RbKIn2Cl4 (space group #10) by r2SCAN + SOC => r2SCAN Eg w/ SOC 3.02 eV
BaSc2F8 (space group C2) by r2SCAN + SOC => r2SCAN Eg w/ SOC 7.08 eV
NaTl2F7 (space group #166) by r2SCAN + SOC => r2SCAN Eg w/ SOC 2.41 eV
Cs3K2AuBi2 (space group #166) by r2SCAN + SOC => r2SCAN Eg w/ SOC 0.62 eV
C5H10Cl2O2 (space group #9) by r2SCAN + SOC => r2SCAN Eg w/ SOC 5.97 eV
Li4CaN2 (space group #141) by r2SCAN + SOC => r2SCAN Eg w/ SOC 1.75 eV
AuInI4 (space group #82) by r2SCAN + SOC => r2SCAN Eg w/ SOC 1.55 eV
RuSbP (space group #31) by r2SCAN + SOC => r2SCAN Eg w/ SOC 0.22 eV
CsTlGeSeS2 (space group C2/m) by r2SCAN + SOC => r2SCAN Eg w/ SOC 1.97 eV
Ca5MgTe6 (space group #12) by r2SCAN + SOC => r2SCAN Eg w/ SOC 1.73 eV
K8TiP4 (space group #227) by r2SCAN + SOC => r2SCAN Eg w/ SOC 0.90 eV
Ca3Cu2Br8 (space group #12) by r2SCAN + SOC => r2SCAN Eg w/ SOC 2.70 eV
kalsilite (KAlSiO4) (space group #173) by r2SCAN + SOC => r2SCAN Eg w/ SOC 5.22 eV
KPH2S2 (space group #15) by r2SCAN + SOC => r2SCAN Eg w/ SOC 3.85 eV
RbSe2IO8 (space group C2/m) by r2SCAN + SOC => r2SCAN Eg w/ SOC 2.63 eV
TcSeS (space group #216) by r2SCAN + SOC => r2SCAN Eg w/ SOC 0.18 eV